Pt2Pd5Ni2 [C2/m] by r²SCAN → local magnetic moment on Ni 1.16 Bohr magnetons, local magnetic moment on Pt 0.39 Bohr magnetons
Y6VO12 [R-3] by r²SCAN → shortest V–O distance 1.91 angstrom, shortest Y–O distance 2.19 angstrom
Cu2Pd6Si [P42/mnm] by r²SCAN → shortest Pd–Si distance 2.47 angstrom, shortest Pd–Cu distance 2.55 angstrom
C17H17NO [P21] by r²SCAN+rVV10 → average C Bader charge 0.08 e, average H Bader charge 0.07 e, average O Bader charge -1.28 e, average N Bader charge -1.30 e
ReTlNaF6 [P-31c] by HSE → theoretical min. direct gap 4.16 eV
RuFeVSi [F-43m] by r²SCAN → elastic modulus c11 297 GPa, elastic modulus c12 190 GPa, elastic modulus c44 123 GPa
NaLi2PSe4 [I-42m] by r²SCAN shifted to the HSE06 gap → index of refraction at 589 nm for light polarized perpendicular to the c-axis 2.38, refractive index n in the crystallographic c direction at λ = 589 nm 2.30
RuScH [Pmma] by r²SCAN → scandium 3d occupation number per atom 1.8, centre of gravity of the occupied Sc 3d states with respect to the Fermi energy -2.47 eV, ruthenium 4d occupation number per atom 7.5, centre of gravity of the occupied Ru 4d states with respect to the Fermi energy -2.44 eV, hydrogen 1s occupation number per atom 1.1, centre of gravity of the occupied H 1s states with respect to the Fermi energy -7.35 eV
MnSc3C4 [Immm] by r²SCAN → shear modulus G 133 GPa, elastic modulus 315 GPa, Poisson coefficient 0.19, density ρ 4.33 g cm⁻³, inverse volume compressibility 167 GPa, elastic anisotropy index Aᵁ 0.09
KBiW2O8 [C2/c] by r²SCAN shifted to the HSE06 gap → E_onset (direct absorption, α = 1/μm) 3.98 eV, theoretical onset energy in excess of the band gap Eg 0.08 eV, E_onset (direct absorption, α = 10/μm) 4.43 eV, α_direct at λ = 589 nm 0.00 per μm, ideal solar cell efficiency for a 0.5 μm thick absorber with direct absorption only 0.0 %
SnBaTl2Se4 [I-42m] by r²SCAN+rVV10 → thallium 6s occupation number per atom 1.9, Tl 6s-band center vs. VBM (occupied states) -4.94 eV, thallium 6p occupation number per atom 1.1, barium 5p occupation number per atom 6.0, Ba 5p-band center vs. VBM (occupied states) -13.47 eV, tin 5s occupation number per atom 1.3
C14H24Cl12MnN8Nb6 [Fm-3m] by r²SCAN+rVV10 → elastic modulus c11 59.6 GPa, elastic modulus c12 17.2 GPa, elastic modulus c44 5.7 GPa
Ba2ZnP2O8 [C2/m] by r²SCAN → convex hull distance ΔE_hull 37 meV/atom, energy of cohesion 5.49 eV per atom, density ρ 4.18 g cm⁻³
SnInSr2N [P21/m] by r²SCAN+rVV10 → real part of the dielectric constant at a wavelength of 633 nm 13, ε2 at 633 nm 11
CrMo2B2 [Immm] by r²SCAN → ρ × λ (worst axis) 11.6 ×10⁻¹⁶ Ω m², spin polarization P of the electric current -3 %
GaSc6Se3S2 [C2/m] by r²SCAN → selenium 4p occupation number per atom 4.8, centre of gravity of the occupied Se 4p states with respect to the Fermi energy -4.80 eV, sulfur 3p occupation number per atom 4.8, centre of gravity of the occupied S 3p states with respect to the Fermi energy -5.58 eV